We ran MS-PBEl on ZnTi$_{4}$SiC$_{2}$ (P$\bar{6}$m2) (remark: doubtful: it includes the strain energy of another functional's geometry) and found that its formation energy from the elements is -0.70 eV/atom.
When CoNi5Cu10 (Cmmm) is calculated with TM (remark: doubtful: it includes the strain energy of another functional's geometry), the formation energy from the elements is 0.06 eV/atom.
When Ga5Al2As4Bi3 (R3m) is calculated with DFT (r2SCAN), the formation energy from the elements is -0.22 eV/atom.
We ran WC on LaSr$_{3}$Se$_{4}$ (Cmmm) (remark: doubtful: it includes the strain energy of another functional's geometry) and found that its formation energy from the elements is -2.15 eV/atom.
When Cu$_{4}$GeSb$_{3}$ (Pm$\bar{3}$m) is calculated with hybrid DFT (HSE06), the formation energy from the elements is 0.22 eV/atom.
We ran hybrid DFT (HSE06) on strontium hafnium selenide (I4/mcm) and found that its formation energy from the elements is -1.73 eV/atom.
When PtAu3Pd3Al (C2/c) is calculated with BEEF-vdW (remark: doubtful: it includes the strain energy of another functional's geometry), the formation energy from the elements is -0.24 eV/atom.
We ran r2SCAN+rVV10 on Zr$_{4}$Te$_{5}$S$_{3}$ (Cm) (remark: doubtful: it includes the strain energy of another functional's geometry) and found that its formation energy from the elements is -1.34 eV/atom.
We ran SevenNet-0 (machine-learned potential) on BiPd$_{12}$Y$_{2}$Sb (I4/mmm) and found that its formation energy from the elements is -0.58 eV/atom.
We ran hybrid DFT (HSE06) on Sr$_{2}$CN$_{2}$Cl$_{2}$ (P$\bar{3}$m1) and found that its formation energy from the elements is -1.61 eV/atom.
We ran DFT (LDA) on WSTe (Cm) (remark: doubtful: it includes the strain energy of another functional's geometry) and found that its formation energy from the elements is -0.49 eV/atom.
When Sn$_{3}$AuPd$_{12}$ (P4/mmm) is calculated with vdW-DF-cx (remark: doubtful: it includes the strain energy of another functional's geometry), the formation energy from the elements is -0.37 eV/atom.